Computed values

Q: What does r2SCAN meta-GGA give for MgIr₄Zn₂Ge in P4/mmm, tetragonal?
A: The interband ε2 (0.5 eV) is 31, the interband ε2 (0.75 eV) is 17, the interband ε2 (1 eV) is 9.9, the interband ε2 (1.25 eV) is 7.9, the interband ε2 (1.5 eV) is 9.4 and the interband ε2 (2 eV) is 14.

Q: What does r2SCAN meta-GGA give for ScHfGa₆ in P4/mmm, tetragonal?
A: The interband ε2 (3 eV) is 17 and the interband ε2 (5 eV) is 12.

Q: What does r2SCAN meta-GGA give for LaNi₄As₃ in P4/mmm, tetragonal?
A: The interband ε2 (0.5 eV) is 76, the interband ε2 (0.75 eV) is 43, the interband ε2 (1 eV) is 27, the interband ε2 (1.25 eV) is 20, the interband ε2 (1.5 eV) is 17 and the interband ε2 (2 eV) is 13.

Task: estimate the r2SCAN meta-GGA result for ZrTa₄Nb in P3̄m1, trigonal.
Answer: interband ε2 (0.5 eV) 89, interband ε2 (0.75 eV) 25, interband ε2 (1 eV) 16, interband ε2 (1.25 eV) 13, interband ε2 (1.5 eV) 10 and interband ε2 (2 eV) 6.1

Task: estimate the r2SCAN meta-GGA result for Ba2Pt6GaB in R-3m.
Answer: interband ε2 (3 eV) 12 and interband ε2 (5 eV) 5.8

Task: estimate the r2SCAN meta-GGA result for MgAg₂Zn₂Ga₂ in C2/m, monoclinic.
Answer: interband ε2 (3 eV) 12 and interband ε2 (5 eV) 2.5

Q: What does r2SCAN meta-GGA give for L21 Ru₂TiAl?
A: The interband ε2 (3 eV) is 26 and the interband ε2 (5 eV) is 11.

Q: What does r2SCAN+rVV10 give for BaMgBiSb in I4/mmm, tetragonal?
A: The interband ε2 (3 eV) is 11 and the interband ε2 (5 eV) is 8.9.